Simulation summary

At the PBEsol level, cubic perovskite BaTiO₃ shows a D_calc of 6.132 g/cm³, a ⟨d_NN⟩ of 2.156 Å, a lattice parameter a of 3.982 Å and a mean bond length between the Ti site and its 6 nearest neighbours of 1.991 Å. In the lab, it shows a density of 6.02 g/cm³ (cubic) and a = 4.005 Å (cubic perovskite, above 120 C).
At the PBEsol level, cubic perovskite LaScO3 [Pm-3m] shows a D_calc of 5.904 g/cm³, a ⟨d_NN⟩ of 2.179 Å, a lattice parameter a of 4.025 Å and a mean bond length between the Sc site and its 6 nearest neighbours of 2.013 Å. Measurements on LaScO3 (perovskite, Pnma) find a density of 5.786 g/cm³ (from unit-cell volume).